Computed values

cubic Cd₃MgO₄ in P4̄3m, #215 was studied in DFT (PBEsol), where its E_mix (ref. CdO and MgO, both F4̄3m) equals 1.081 meV per atom.
Within HSE03, tetragonal CdMgO₂ in P4̄m2, #115 (remark: doubtful: it includes the strain energy of another functional's geometry) is found to have an E_mix (ref. CdO and MgO, both F4̄3m) of 8.283 meV per atom.